DSH predicts that BaMgS2O8 [R-3] has a computed largest gap near EF of 10.71 eV and a computed energy of the lowest unoccupied state relative to the highest occupied state of 10.71 eV.
LDA+U gives Sr3YRhO6 [R-3c] a computed largest gap near EF of 2.080 eV and a computed energy of the lowest unoccupied state relative to the highest occupied state of 2.080 eV.
HSE06 predicts that Sr3GeN3 [R-3] (remark: doubtful) has a computed largest gap near EF of 0.871 eV.
HSE06 gives a neutral Fe vacancy in Sr3HfFe2O9 [P-3m1] (45-atom cell) a computed largest gap near EF of 0.344 eV, a computed energy of the lowest unoccupied state relative to the highest occupied state of 0.000 eV, a total spin magnetic moment of the cell of 16 μB and a largest atomic spin magnetic moment of 3.174 μB.
HSE06 predicts that a neutral missing sulfur atom (next to 2 Cd, 1 Mg and 1 Zn) in MgCdZnS3 [Cm] (periodic cell with 36 atoms) has a computed largest gap near EF of 2.838 eV and a computed energy of the lowest unoccupied state relative to the highest occupied state of 2.838 eV.
HSE06 gives a gallium atom occupying a germanium lattice site in Sr3GeO5 [I4/mcm] (on 1 of 4 sublattice sites) a computed largest gap near EF of 4.149 eV, a computed energy of the lowest unoccupied state relative to the highest occupied state of 0.000 eV, a total spin magnetic moment of the cell of 1 μB and a largest atomic spin magnetic moment of 0.249 μB.
evGW0@r²SCAN gives CaGe2O5 [P-1] a computed largest gap near EF of 5.487 eV and a computed energy of the lowest unoccupied state relative to the highest occupied state of 5.487 eV.
MN15-L predicts that an indium atom occupying a germanium lattice site in Bi2Ge3O9 [P63/m] (on 1 of 6 sublattice sites) has a computed largest gap near EF of 3.536 eV and a computed energy of the lowest unoccupied state relative to the highest occupied state of 0.000 eV.
HSE06 gives ScGeNbO6 [P42nm] a computed largest gap near EF of 3.726 eV and a computed energy of the lowest unoccupied state relative to the highest occupied state of 3.726 eV.
HSE06 predicts that ZnAl2Te4 [P-42m] has a computed largest gap near EF of 2.346 eV and a computed energy of the lowest unoccupied state relative to the highest occupied state of 2.346 eV.
HSE06 gives Ag substituting for Zn (site 1 of 2) in MgCdZn2Te4 [I-4] (1 in 8) a computed largest gap near EF of 2.033 eV and a computed energy of the lowest unoccupied state relative to the highest occupied state of 0.000 eV.
r2SCAN gives Cl substituting for S in Cs2SeS2 [Cmc21] (1 in 12) (remark: doubtful) a computed largest gap near EF of 0.934 eV.
CAM-B3LYP gives BeHg2Te3 [P3m1] a computed largest gap near EF of 2.879 eV and a computed energy of the lowest unoccupied state relative to the highest occupied state of 2.879 eV.
HSE06 predicts that Ni substituting for Cr in Mg2InCr3S8 [R-3m] (1 in 6) (remark: not the ground state) has a computed largest gap near EF of 0.885 eV, a computed energy of the lowest unoccupied state relative to the highest occupied state of 0.689 eV, a total spin magnetic moment of the cell of 16 μB and a largest atomic spin magnetic moment of 2.995 μB.
HSE06 predicts that a zinc atom occupying a cadmium lattice site in BeCd2O3 [Cmc21] (on 1 of 16 sublattice sites) has a computed largest gap near EF of 2.267 eV and a computed energy of the lowest unoccupied state relative to the highest occupied state of 2.267 eV.
DD-r²SCANH predicts that Cs2ZrCl4Br2 [C2/m] has a computed largest gap near EF of 6.072 eV and a computed energy of the lowest unoccupied state relative to the highest occupied state of 6.072 eV.
HSE06 gives a zinc atom occupying a magnesium lattice site in MgAl2O4 spinel (on 1 of 8 sublattice sites) a computed largest gap near EF of 6.991 eV and a computed energy of the lowest unoccupied state relative to the highest occupied state of 6.991 eV.
DD-PBE0 predicts that ScAsO3 [R3m] has a computed largest gap near EF of 6.364 eV and a computed energy of the lowest unoccupied state relative to the highest occupied state of 6.364 eV.
PBE0 predicts that a neutral nitrogen-on-aluminum antisite defect in AlBN2 [P3m1] (periodic cell with 36 atoms) has a computed largest gap near EF of 4.099 eV and a computed energy of the lowest unoccupied state relative to the highest occupied state of 4.099 eV.
TASK predicts that a titanium atom occupying a magnesium lattice site (3-fold site) in hexagonal Mg3BN3 (on 1 of 24 sublattice sites) (remark: doubtful: the moment doesn't fit the electron count, so bands are partly filled on this k-mesh) has a computed largest gap near EF of 2.491 eV and a computed energy of the lowest unoccupied state relative to the highest occupied state of 0.000 eV.
GLLB-SC predicts that Sn substituting for Si (site 4 of 4) in 8H-SiC [P63mc] (3.12% Sn) has a computed largest gap near EF of 2.877 eV and a computed energy of the lowest unoccupied state relative to the highest occupied state of 2.877 eV. In the lab, undoped SiC (8H, P63mc) shows a band gap of 2.86 eV (indirect, exciton gap).
HSE06 predicts that a potassium atom occupying a rubidium lattice site in RbCuO2 [C2/c] (on 1 of 8 sublattice sites) has a computed largest gap near EF of 2.983 eV and a computed energy of the lowest unoccupied state relative to the highest occupied state of 2.983 eV.
HSE06 predicts that Mg2ZnO3 [P42/mmc] has a computed largest gap near EF of 3.736 eV and a computed energy of the lowest unoccupied state relative to the highest occupied state of 3.736 eV.
HSE06 gives CaMg6VO8 [P4/mmm] (remark: doubtful) a computed largest gap near EF of 2.317 eV.
HSE06 gives a neutral mercury-on-magnesium antisite defect in MgHg3Se2Te2 [Cmm2] (periodic cell with 32 atoms) a computed largest gap near EF of 0.426 eV and a computed energy of the lowest unoccupied state relative to the highest occupied state of 0.426 eV.
DD-PBE0 predicts that a lead atom occupying a zirconium lattice site in BaZrO3 [I4/mcm] (on 1 of 8 sublattice sites) has a computed largest gap near EF of 4.606 eV and a computed energy of the lowest unoccupied state relative to the highest occupied state of 4.606 eV. As measured, undoped BaZrO3 (cubic perovskite, Pm-3m) has a band gap of 5.3 eV.
r²SCAN-L predicts that a neutral missing hafnium atom (site 2 of 2) in HfSnO4 [Pmmm] (periodic cell with 24 atoms) has a computed largest gap near EF of 1.466 eV and a computed energy of the lowest unoccupied state relative to the highest occupied state of 0.000 eV.
HISS predicts that a neutral Ga-on-As antisite (next to 2 Ga and 2 In) in InGa2AlAs4 [Amm2] (64-atom cell) has a computed largest gap near EF of 0.711 eV and a computed energy of the lowest unoccupied state relative to the highest occupied state of 0.711 eV.
HSE06 gives Ba2CaAl2P4 [P-1] a computed largest gap near EF of 1.049 eV and a computed energy of the lowest unoccupied state relative to the highest occupied state of 1.049 eV.
PBEsol gives a neutral missing sulfur atom in Cu3TaS3Te [R3m] (periodic cell with 32 atoms) a computed largest gap near EF of 1.040 eV and a computed energy of the lowest unoccupied state relative to the highest occupied state of 1.040 eV.
HSE06 gives a sulfur atom occupying an antimony lattice site (site 5 of 6) in In3Ga2AlSb6 [Pmm2] (on 1 of 12 sublattice sites) a computed largest gap near EF of 0.325 eV and a computed energy of the lowest unoccupied state relative to the highest occupied state of 0.000 eV.
DD-RSH-CAM gives Na5CuO2Te [P4/mmm] a computed largest gap near EF of 3.743 eV and a computed energy of the lowest unoccupied state relative to the highest occupied state of 3.743 eV.